Calculations on InTe in Pm-3m with revPBE (remark: doubtful) yield a DOS within ~0.2 eV of EF of 0.551 states/eV per atom.
With PBEsol, we obtain for CdPt3 in Pm-3m a DOS within ~0.2 eV of EF of 0.904 states/eV per atom and a Fermi-surface average of vF of 4.375 10⁵ m/s.
Calculations on Ni6PtFe in Pmm2 ((001)-plane biaxial strain: -1.5%, cell clamped out of plane) with PBE yield a DOS within ~0.2 eV of EF of 1.257 states/eV per atom, a spin polarization near the Fermi level of -71.36 %, a max. atomic spin moment ms of 2.895 Bohr magnetons, a total energy per atom referenced to zero strain of 7.860 meV atom⁻¹ and a half-trace of the in-plane stress tensor (compression negative) of -7.330 GPa.
Calculations on CdCaSb in P-62m with PBE+D3(BJ) yield a DOS within ~0.2 eV of EF of 0.507 states/eV per atom.